Relaxed structures from a DFT study of Fe on B's site at the As core of the 30° Shockley partial in BAs (F-43m)

They can include metastable forms and reference structures, such as a clean host or a free molecule. Learned potentials proposed many of the starting structures, and made any amorphous part.

The defect in the dipole's cell (As288B287Fe, charge -2, net moment 3 μB), relaxed in r2SCAN:
576
Lattice="18.0959 -16.6167 0.8433 17.1672 16.6167 -0.6945 0 0 13.5337" pbc="T T T"
As 10.556 7.959 -0.282
B 12.53 8.641 -0.177
B 24.262 8.65 -0.197
As 12.547 10.722 -0.151
B 14.58 3.108 -0.079
B 20.445 3.111 -0.051
As 14.529 5.18 -0.128
As 20.399 5.18 -0.094
B 16.484 5.867 -0.099
B 22.338 5.88 -0.133
As 16.467 7.939 -0.107
As 22.321 7.943 -0.137
B 18.421 8.627 -0.096
As 18.428 10.698 -0.068
B 14.523 11.399 -0.083
B 20.38 11.387 -0.079
As 18.511 2.413 -0.03
As 14.571 13.473 -0.012
As 20.411 13.46 -0.017
B 16.543 14.167 0.018
B 10.973 -2.485 0.234
B 22.656 -2.406 0.217
B 9.05 -5.248 0.449
As 26.687 -3.016 0.418
As 7.095 -5.919 0.525
B 26.683 -5.128 0.464
As 9.038 -3.196 0.479
B 5.19 -2.47 0.648
B 28.707 -2.374 0.775
As 5.274 -0.373 0.798
B 3.366 0.341 0.845
As 34.761 -0.356 0.98
B 32.848 0.351 1.024
As 3.549 2.429 1.012
B 5.55 3.112 1.087
As 28.852 -0.295 1.159
As 5.595 5.19 1.155
B 29.114 3.184 1.3
As 29.14 5.231 1.329
B 7.58 5.862 1.296
As 9.569 2.458 1.361
B 25.252 5.913 1.45
B 9.566 8.663 1.378
Fe 9.497 0.115 1.473
As 27.18 2.523 1.49
B 11.574 3.09 1.514
As 11.56 5.17 1.468
As 23.322 5.194 1.544
B 13.525 5.868 1.542
As 13.516 7.945 1.531
As 25.242 7.959 1.461
As 15.573 2.407 1.64
As 21.435 2.421 1.641
B 17.517 3.101 1.648
B 23.359 3.128 1.583
As 17.468 5.171 1.603
B 19.413 5.861 1.598
As 19.392 7.926 1.592
B 15.481 8.63 1.581
B 21.335 8.612 1.568
As 15.494 10.704 1.611
As 21.33 10.67 1.595
B 17.456 11.392 1.634
B 15.694 0.334 1.748
B 21.534 0.349 1.722
As 17.494 13.466 1.7
B 19.449 14.162 1.699
B 17.748 -13.476 1.85
As 13.773 -0.368 1.764
As 19.604 -0.35 1.751
As 25.398 -0.293 1.751
As 15.79 -14.175 1.859
As 17.799 -11.404 1.909
B 19.762 -10.714 1.925
As 19.781 -8.639 1.947
B 15.87 -7.948 1.945
As 15.855 -5.881 1.93
B 17.801 -5.187 1.917
As 11.928 -3.155 1.941
As 17.757 -3.117 1.864
B 13.852 -2.442 1.872
B 19.7 -2.422 1.862
B 13.917 -10.702 1.962
As 13.924 -8.641 1.978
B 21.745 -7.95 1.987
As 21.739 -5.872 1.968
B 11.958 -5.221 1.987
B 23.701 -5.171 2.028
As 23.668 -3.091 1.959
B 25.62 -2.356 2.018
As 25.693 -8.657 2.127
B 10.032 -7.992 2.081
As 10.028 -5.949 2.093
As 27.678 -5.854 2.201
B 6.099 -5.276 2.244
B 8.01 -2.597 2.246
B 27.166 0.57 2.176
As 6.092 -3.232 2.306
B 29.664 -5.193 2.373
As 29.705 -3.113 2.452
B 31.708 -2.441 2.532
As 2.363 -0.358 2.516
B 0.448 0.347 2.554
B 6.123 0.313 2.557
As 31.898 -0.356 2.702
As 7.858 -0.629 2.814
B 30.024 0.348 2.781
As 6.509 2.377 2.79
As 30.079 2.451 2.933
B 8.556 3.019 3.041
As 8.562 5.133 3.039
B 28.171 5.92 3.043
B 26.208 3.287 3.143
As 26.208 5.291 3.139
B 10.546 5.844 3.129
As 10.55 7.946 3.104
B 22.34 5.869 3.249
As 22.318 7.928 3.245
B 12.525 8.634 3.209
B 24.263 8.614 3.186
As 12.541 10.72 3.237
As 12.589 2.378 3.257
As 24.326 2.459 3.279
B 14.552 3.088 3.3
B 20.448 3.105 3.331
As 14.516 5.165 3.253
As 20.401 5.173 3.289
B 16.474 5.857 3.284
As 16.46 7.931 3.277
B 18.415 8.619 3.287
As 18.42 10.691 3.316
B 14.518 11.397 3.306
B 20.37 11.377 3.305
B 12.725 0.298 3.412
B 18.617 0.339 3.435
B 24.361 0.369 3.389
As 18.513 2.41 3.352
As 20.39 13.449 3.369
As 14.561 13.473 3.381
B 16.534 14.165 3.411
As 18.697 -14.179 3.53
B 16.768 -2.427 3.543
As 10.802 -0.468 3.467
As 16.685 -0.355 3.45
As 22.478 -0.336 3.453
B 14.847 -13.467 3.58
B 20.674 -13.48 3.554
As 14.881 -11.399 3.633
As 20.733 -11.407 3.617
B 16.832 -10.71 3.612
As 16.845 -8.639 3.633
B 18.799 -7.949 3.635
As 18.787 -5.877 3.619
B 14.875 -5.195 3.622
B 20.741 -5.186 3.639
As 14.833 -3.126 3.57
As 20.697 -3.114 3.581
B 22.642 -2.406 3.604
B 22.711 -10.725 3.678
As 22.733 -8.641 3.696
B 12.95 -7.957 3.683
As 12.937 -5.897 3.672
B 10.939 -2.517 3.658
As 11.008 -8.655 3.755
B 24.707 -7.949 3.787
As 24.712 -5.854 3.755
B 9.051 -5.324 3.814
B 26.689 -5.137 3.845
As 9.04 -3.305 3.836
As 26.702 -3.031 3.795
As 7.088 -5.954 3.903
B 5.157 -2.477 4.031
B 27.227 0.565 4
B 28.735 -2.392 4.137
As 5.145 -0.371 4.197
B 3.279 0.352 4.25
As 34.739 -0.357 4.395
As 28.984 -0.319 4.421
B 32.82 0.348 4.439
As 3.531 2.432 4.402
B 5.544 3.106 4.472
As 5.591 5.185 4.54
As 27.213 2.514 4.721
B 29.133 3.192 4.652
As 29.146 5.236 4.704
B 7.577 5.856 4.687
As 9.632 2.328 4.83
B 9.564 8.66 4.763
B 11.591 3.07 4.913
As 11.555 5.154 4.855
As 23.319 5.195 4.938
B 13.522 5.856 4.926
B 25.25 5.913 4.865
As 13.513 7.935 4.915
As 25.241 7.958 4.869
B 21.34 8.617 4.949
As 25.524 -0.279 5.01
As 15.567 2.404 5.018
As 21.43 2.421 5.033
B 17.513 3.099 5.027
B 23.353 3.13 4.975
As 17.467 5.17 4.984
B 19.414 5.861 4.98
As 19.394 7.929 4.974
B 15.479 8.623 4.964
As 15.493 10.698 4.994
As 21.338 10.679 4.976
B 17.455 11.388 5.019
As 13.745 -0.37 5.13
B 15.677 0.332 5.116
B 21.515 0.349 5.131
As 17.493 13.461 5.086
B 19.445 14.16 5.086
B 17.742 -13.477 5.242
As 17.754 -3.117 5.249
B 19.696 -2.422 5.249
As 19.593 -0.35 5.153
B 9.877 0.269 5.172
As 15.782 -14.177 5.252
As 17.796 -11.405 5.296
B 13.92 -10.699 5.343
B 19.76 -10.713 5.311
As 19.781 -8.638 5.332
B 15.87 -7.948 5.33
As 15.854 -5.881 5.315
B 17.8 -5.188 5.302
As 11.924 -3.174 5.332
As 23.681 -3.08 5.337
B 13.842 -2.444 5.253
As 13.925 -8.64 5.363
B 21.746 -7.948 5.372
As 21.742 -5.868 5.351
B 11.957 -5.234 5.379
B 23.708 -5.165 5.409
B 25.645 -2.344 5.381
As 8.04 -0.594 5.37
As 25.692 -8.662 5.512
B 10.032 -8 5.474
As 10.027 -5.962 5.483
B 8.067 -2.616 5.539
As 27.674 -5.855 5.588
B 6.112 -5.26 5.62
As 6.117 -3.208 5.672
B 29.657 -5.189 5.763
As 29.692 -3.103 5.848
B 31.688 -2.435 5.926
As 2.349 -0.361 5.918
B 6.252 0.305 5.852
B 0.453 0.348 5.951
As 31.802 -0.343 6.12
B 29.854 0.382 6.205
As 6.54 2.373 6.159
As 30.03 2.464 6.325
B 8.579 3.011 6.44
As 8.574 5.126 6.417
B 28.177 5.904 6.43
B 26.269 3.117 6.516
As 26.243 5.2 6.517
B 10.551 5.846 6.513
As 10.552 7.944 6.487
As 14.524 5.172 6.638
B 22.337 5.878 6.633
As 22.32 7.94 6.629
B 12.527 8.632 6.59
B 24.26 8.645 6.569
As 12.545 10.716 6.617
B 24.513 0.382 6.737
As 12.623 2.393 6.654
As 18.507 2.412 6.734
As 24.348 2.442 6.654
B 14.572 3.098 6.689
B 20.442 3.11 6.714
As 20.398 5.178 6.673
B 16.481 5.863 6.668
As 16.465 7.935 6.66
B 18.42 8.625 6.671
As 18.429 10.697 6.7
B 14.521 11.396 6.686
B 20.381 11.387 6.687
As 20.413 13.46 6.747
As 16.664 -0.355 6.831
As 22.561 -0.336 6.812
B 12.78 0.321 6.811
B 18.594 0.34 6.818
As 14.568 13.471 6.759
B 16.54 14.165 6.792
As 18.701 -14.179 6.919
B 20.675 -13.477 6.945
B 16.761 -2.427 6.926
As 10.873 -0.391 6.875
B 14.824 -13.475 6.969
As 14.873 -11.404 7.018
As 20.733 -11.406 7.004
B 16.827 -10.713 6.998
As 16.844 -8.641 7.017
B 18.799 -7.949 7.019
As 18.789 -5.876 7.002
B 14.87 -5.195 7.007
B 20.744 -5.183 7.022
As 14.825 -3.125 6.954
As 20.704 -3.109 6.961
B 10.939 -2.473 7.013
B 22.656 -2.405 6.983
B 22.711 -10.726 7.063
As 11.003 -8.66 7.146
As 22.733 -8.642 7.08
B 12.948 -7.963 7.071
As 12.933 -5.902 7.061
As 24.71 -5.852 7.138
B 24.706 -7.949 7.17
B 9.054 -5.281 7.186
B 26.682 -5.13 7.231
As 9.041 -3.246 7.198
As 26.687 -3.017 7.185
As 7.094 -5.926 7.285
B 5.193 -2.469 7.406
B 28.707 -2.374 7.543
As 5.27 -0.371 7.55
B 3.357 0.341 7.603
As 34.753 -0.357 7.767
B 32.844 0.35 7.805
As 3.551 2.425 7.779
As 28.852 -0.295 7.928
B 5.563 3.095 7.853
As 5.599 5.179 7.918
B 29.114 3.184 8.071
As 29.14 5.231 8.101
B 7.585 5.851 8.064
B 9.566 8.661 8.143
As 9.645 2.352 8.229
As 11.563 5.165 8.241
B 25.253 5.918 8.218
As 25.242 7.968 8.231
As 27.18 2.523 8.259
B 11.604 3.085 8.301
B 23.36 3.131 8.349
As 23.323 5.198 8.312
B 13.529 5.864 8.31
As 13.518 7.943 8.299
B 15.484 8.63 8.348
B 21.346 8.628 8.334
As 15.577 2.41 8.407
As 21.435 2.423 8.407
B 17.521 3.104 8.413
As 17.472 5.175 8.369
B 19.418 5.867 8.365
As 19.4 7.935 8.358
As 15.497 10.705 8.378
As 21.35 10.692 8.359
B 17.462 11.395 8.402
As 8.051 -0.545 8.5
As 13.757 -0.361 8.532
As 19.607 -0.349 8.512
As 25.398 -0.293 8.517
B 9.875 0.299 8.528
B 15.685 0.338 8.509
B 21.536 0.351 8.485
As 17.506 13.469 8.469
B 19.468 14.164 8.468
As 15.788 -14.176 8.631
B 17.745 -13.476 8.624
As 17.757 -3.117 8.628
B 13.842 -2.434 8.639
B 19.701 -2.421 8.627
As 17.797 -11.405 8.679
B 13.917 -10.705 8.73
B 19.76 -10.713 8.695
As 13.925 -8.645 8.747
As 19.78 -8.639 8.716
B 15.87 -7.949 8.713
As 15.856 -5.881 8.697
As 21.739 -5.871 8.734
B 17.802 -5.188 8.683
As 11.914 -3.142 8.709
As 23.667 -3.09 8.724
B 21.744 -7.948 8.754
B 11.951 -5.211 8.756
B 23.7 -5.167 8.793
B 25.619 -2.356 8.784
As 25.695 -8.663 8.891
B 10.025 -7.97 8.857
As 10.015 -5.917 8.87
B 8.077 -2.528 8.899
B 27.166 0.571 8.943
As 27.677 -5.855 8.967
B 6.125 -5.239 9.006
B 29.663 -5.194 9.14
As 6.146 -3.184 9.053
As 29.704 -3.114 9.219
B 31.707 -2.442 9.301
As 2.409 -0.359 9.294
B 0.478 0.345 9.334
B 6.358 0.31 9.254
As 31.895 -0.357 9.476
As 6.56 2.379 9.547
B 30.022 0.348 9.553
As 30.079 2.45 9.702
B 8.585 3.034 9.829
As 8.578 5.143 9.799
B 28.168 5.929 9.813
B 26.207 3.29 9.91
As 26.207 5.295 9.907
B 10.556 5.857 9.896
As 10.555 7.954 9.87
As 12.627 2.401 10.04
As 24.325 2.461 10.045
As 14.528 5.177 10.023
B 22.346 5.881 10.016
As 16.469 7.94 10.043
As 22.327 7.945 10.013
B 12.529 8.639 9.975
B 24.271 8.64 9.954
As 12.545 10.724 10.003
As 18.519 2.415 10.117
B 14.578 3.104 10.073
B 20.453 3.111 10.097
As 20.406 5.181 10.056
B 16.484 5.867 10.051
B 18.424 8.63 10.054
As 18.436 10.703 10.083
B 14.522 11.4 10.072
B 20.391 11.395 10.071
As 14.567 13.476 10.147
As 20.433 13.468 10.132
As 10.83 -0.374 10.23
As 16.701 -0.352 10.204
As 22.477 -0.335 10.218
B 12.764 0.329 10.206
B 18.628 0.343 10.193
B 24.361 0.37 10.154
B 16.543 14.167 10.177
As 18.707 -14.18 10.3
B 14.847 -13.467 10.349
B 20.684 -13.484 10.323
As 14.834 -3.124 10.332
As 20.697 -3.113 10.347
B 16.77 -2.425 10.306
As 14.882 -11.4 10.401
As 20.736 -11.409 10.384
B 16.832 -10.709 10.381
B 22.713 -10.727 10.441
As 16.846 -8.639 10.4
B 12.95 -7.956 10.447
B 18.799 -7.948 10.402
As 12.936 -5.898 10.432
As 18.788 -5.877 10.386
B 14.875 -5.194 10.386
B 20.741 -5.185 10.406
B 10.934 -2.45 10.4
B 22.642 -2.405 10.37
As 11.003 -8.64 10.525
As 22.734 -8.641 10.459
B 24.705 -7.941 10.545
As 24.711 -5.849 10.516
B 9.039 -5.215 10.588
B 26.688 -5.134 10.61
As 9.016 -3.145 10.601
As 26.701 -3.03 10.561
As 7.1 -5.916 10.673
B 5.222 -2.46 10.795
B 27.224 0.566 10.768
B 28.733 -2.391 10.904
As 5.375 -0.375 10.945
B 3.435 0.337 10.993
As 34.754 -0.356 11.162
As 28.979 -0.319 11.188
B 32.829 0.349 11.207
As 3.567 2.427 11.16
B 5.564 3.109 11.231
As 5.601 5.191 11.298
B 29.132 3.193 11.417
B 7.578 5.888 11.433
As 27.211 2.515 11.488
As 29.146 5.237 11.468
B 9.566 8.67 11.527
As 9.634 2.376 11.607
As 11.565 5.173 11.624
B 25.251 5.922 11.631
As 25.241 7.971 11.635
B 11.603 3.094 11.68
B 23.354 3.133 11.741
As 23.32 5.2 11.704
B 13.531 5.868 11.693
B 19.421 5.87 11.747
As 13.52 7.945 11.681
As 19.402 7.939 11.741
B 15.485 8.63 11.73
B 21.349 8.631 11.717
As 21.353 10.697 11.745
As 25.522 -0.279 11.777
As 15.586 2.413 11.787
As 21.431 2.424 11.8
B 17.526 3.107 11.795
As 17.475 5.178 11.752
As 15.5 10.704 11.76
B 17.463 11.394 11.783
As 17.508 13.467 11.848
B 19.468 14.164 11.845
As 13.816 -0.358 11.882
As 19.595 -0.349 11.918
B 9.857 0.317 11.886
B 15.725 0.34 11.871
B 21.517 0.35 11.897
As 15.786 -14.176 12.019
B 17.747 -13.477 12.008
As 17.756 -3.116 12.014
B 13.855 -2.436 12.017
B 19.698 -2.421 12.014
As 17.798 -11.405 12.062
B 13.92 -10.698 12.108
B 19.762 -10.714 12.077
As 13.925 -8.639 12.127
As 19.782 -8.638 12.098
B 15.871 -7.947 12.095
B 21.747 -7.948 12.137
As 15.856 -5.88 12.08
As 21.743 -5.868 12.117
B 11.96 -5.225 12.127
B 17.801 -5.187 12.067
As 11.931 -3.165 12.073
As 23.68 -3.08 12.103
B 25.644 -2.343 12.147
B 10.024 -7.965 12.239
As 10.015 -5.909 12.248
B 23.708 -5.164 12.175
As 25.69 -8.643 12.265
As 27.675 -5.848 12.353
B 6.131 -5.23 12.394
B 8.082 -2.486 12.376
B 29.658 -5.185 12.529
As 6.152 -3.171 12.455
As 29.693 -3.101 12.613
B 31.69 -2.434 12.69
As 2.416 -0.358 12.659
B 0.496 0.347 12.7
B 6.331 0.334 12.694
As 8.194 -0.474 12.833
As 31.802 -0.342 12.883
As 6.543 2.412 12.935
B 29.853 0.383 12.969
As 30.03 2.464 13.089
B 8.56 3.126 13.175
As 8.563 5.191 13.154
B 28.177 5.906 13.189
B 26.268 3.118 13.281
As 26.243 5.201 13.281
B 10.552 5.868 13.274
As 12.632 2.405 13.417
As 24.348 2.442 13.421
As 11.047 -0.416 13.479
B 24.512 0.382 13.504
As 16.678 -0.354 13.6
As 22.56 -0.336 13.581
B 12.886 0.338 13.55
B 18.602 0.34 13.588
As 18.713 -14.179 13.678
B 14.825 -13.473 13.733
B 20.687 -13.482 13.702
As 14.832 -3.127 13.718
As 20.704 -3.109 13.728
B 16.766 -2.427 13.692
As 14.873 -11.402 13.784
As 20.739 -11.408 13.766
B 16.828 -10.712 13.763
B 22.715 -10.725 13.825
As 16.844 -8.64 13.783
As 22.735 -8.641 13.845
B 12.948 -7.959 13.832
B 18.8 -7.948 13.785
As 12.934 -5.898 13.817
As 18.789 -5.876 13.768
B 14.873 -5.196 13.77
B 20.745 -5.183 13.788
As 11.003 -8.657 13.901
B 24.707 -7.946 13.933
As 24.71 -5.85 13.905
